Simulation summary

compound & case & method & remark & change in spin moment of the ferromagnetic slab upon adsorption [μB per molecule] \\
\hline
pristine (0001) facet of Co & ordered monolayer of the carboxylic acid C13H10O2 (R-COOH → RCOO* + ½ H2, R = biphenyl-4-yl), molecules packed at 3.81 per nm², 2 to a cell & BEEF-vdW on rev-vdW-DF2 geometries & not checked against measurements; uncertain by about 0.2 μB & 0.0 \\